Computed values

With r²SCAN, we obtain for the (10-12) surface of trigonal lead metaniobate (PbNb2O6) (P-3, No. 147) (remark: perhaps lowered by a distortion) a specific surface energy of 0.48 J/m^2.
Calculations on the (110) surface of Hg3V2O6 (P-1) with r²SCAN yield a specific surface energy of 0.32 J/m^2.
Calculations on a (111)-oriented orthorhombic intermetallic Fe13Ga3 surface (Amm2, No. 38) with r²SCAN yield a specific surface energy of 2.13 J/m^2.
Calculations on a (102)-oriented monoclinic potassium magnesium bismuth selenide KMg2BiSe surface (P21/c, No. 14) with r²SCAN+rVV10 yield a specific surface energy of 0.50 J/m^2.
Calculations on a (31-1)-oriented monoclinic ZrTe2Br5 surface (C2/m, No. 12) with r²SCAN+rVV10 yield a specific surface energy of 0.18 J/m^2.
With r²SCAN+rVV10, we obtain for the (110) surface of orthorhombic carbon diselenide (CSe2) (Cmce, No. 64) a specific surface energy of 0.13 J/m^2.
Calculations on a (111)-oriented double perovskite InCs2SbCl6 surface with r²SCAN+rVV10 yield a specific surface energy of 0.14 J/m^2.
Calculations on the (20-1) surface of Ge3P5 (C2/m) with r²SCAN (remark: may be polar) yield a specific surface energy of 0.31 J/m^2.
With r²SCAN, we obtain for a (201)-oriented monoclinic intermetallic Ca5Sm2Rh surface (C2/m, No. 12) a specific surface energy of 0.52 J/m^2.
Calculations on a (103)-oriented tetragonal zinc antimonide ZnSb2 surface (P41212, No. 92) with r²SCAN+rVV10 (remark: perhaps lowered by a distortion) yield a specific surface energy of 0.56 J/m^2.
With r²SCAN, we obtain for a (11-20)-oriented rhombohedral ordered GeSe0.5S0.5 surface (R3m, No. 160) (remark: perhaps lowered by a distortion) a specific surface energy of 0.29 J/m^2.
Calculations on the (105) surface of AgCuHgSnTe4 (I-4) with r²SCAN+rVV10 yield a specific surface energy of 0.47 J/m^2.
With r²SCAN, we obtain for the (100) surface of Ta2SiO6 (P42/mnm) a specific surface energy of 1.69 J/m^2.
Calculations on a (010)-oriented monoclinic GeSb3O6 surface (P21, No. 4) with r²SCAN yield a specific surface energy of 0.20 J/m^2.
With r²SCAN, we obtain for a (110)-oriented orthorhombic magnesium niobium oxide MgNb2O4 surface (Pnnm, No. 58) a specific surface energy of 1.82 J/m^2.
With r²SCAN+rVV10, we obtain for a (10-11)-oriented trigonal strontium calcium yttrium oxide Sr6CaY2O9 surface (P-31m, No. 162) a specific surface energy of 0.66 J/m^2.